AgRhPt2Al4 (P4mm) / PET-OMat-S (machine-learned potential) / bulk modulus: 146 GPa
SnSi4C5 (I-4) / DFT-PBEsol / bulk modulus: 203 GPa